DFT results

| formula | system | theory | remark | lowest-formation-energy charge state across the whole amorphous InGaZnO4 band gap [e] |
|---|---|---|---|---|
| missing O atom with Cl added, near the boundary of amorphous SiO2 on amorphous InGaZnO4 | 2.2 Å into the amorphous InGaZnO4 from interface 1 | HISS | one site in one model; shallow levels aren't counted | 1 |
| H_i near the a-HfO2/a-InGaZnO4 interface | 1.0 Å into the amorphous InGaZnO4 from interface 2, bonded to 1 O at charge +1, bonded to 1 Hf + 1 In at charge -1 | HSE06 | one site in one model; shallow levels aren't counted | 1 |
| O vacancy in the vicinity of the a-InGaZnO4/a-Al2O3 interface | 2.0 Å into the amorphous Al2O3 from interface 2, at a site bonded to 2 Al | HISS | one site in one model; shallow levels aren't counted; a lower structure may be missing | 2 |